Simulation summary

Ce₂FeSb₄ (P4̄m2, No. 115) | r2SCAN | density 7.11 g/cm³ | energy above competing phases 39 meV/atom | cohesive energy 4.04 eV/atom | states at Fermi level 0.45 per eV per atom
CCsN (R3m, No. 160) | PBE | density 3.27 g/cm³ | energy above competing phases 117 meV/atom | cohesive energy 4.87 eV/atom; vs measured: CCsN (Pm-3m): density = 3.34 g/cm³
Mn₂O₅S (I4₁/amd, No. 141) | r²SCAN+U | density 3.73 g/cm³ | energy above competing phases 57 meV/atom
Mn3In2TeO12 (C2) | r2SCAN | density 6.07 g/cm³ | energy above competing phases 6 meV/atom | cohesive energy 4.61 eV/atom
Al₂CaO₈Si₂ (P3̄c1, No. 165) | r2SCAN | density 2.77 g/cm³ | energy above competing phases 0 meV/atom | cohesive energy 6.43 eV/atom; vs measured: Al2CaO8Si2 (anorthite, P-1): density = 2.8 g/cm³
InSnTe (R3̄m, No. 166) | r2SCAN | density 5.39 g/cm³ | energy above competing phases 14 meV/atom | cohesive energy 2.93 eV/atom
KTl (R32, No. 155) | r2SCAN | density 4.56 g/cm³ | energy above competing phases 56 meV/atom | cohesive energy 1.59 eV/atom | states at Fermi level 0.40 per eV per atom
B₁₀Er₃Nb₂ (P6/mmm, No. 191), no spin | PBE | density 8.31 g/cm³ | states at Fermi level 0.18 per eV per atom
LaCrOS2 (Pnma) | r2SCAN | density 5.09 g/cm³ | energy above competing phases -26 meV/atom | cohesive energy 5.52 eV/atom
K3Mn4F12 (P4/mmm) | r²SCAN+U | density 3.38 g/cm³ | energy above competing phases 0 meV/atom | states at Fermi level 0.15 per eV per atom
Lu₃P₄Y₂ (P3̄m1, No. 164) | PBE | density 6.50 g/cm³ | energy above competing phases 47 meV/atom | cohesive energy 5.26 eV/atom | states at Fermi level 0.43 per eV per atom
alpha-Al2O3 (R-3c) | r²SCAN+U | density 3.99 g/cm³; vs measured: density = 4 g/cm³ (corundum, 298 K)